Calculated properties

| compound | symmetry | method | result |
|---|---|---|---|
| Si$_{6}$Sn$_{2}$CGe$_{3}$ | Fmm2 | GGA-PBEsol | compression modulus 75 GPa |
| La$_{2}$C$_{2}$P$_{4}$ClF | Pm | PET-MAD-S 1.6 (machine-learned potential) | E$_{form}$ -1.0 eV per atom |
| HfPd$_{6}$Zn | P4/mmm | HSE06 | min. optical phonon freq. at Γ (imag. as negative) 94.93 cm⁻¹ |
| CsRbLi$_{2}$Se$_{2}$ | P4mm | HSE06 | calculated E$_{gap}$ 3.4 eV |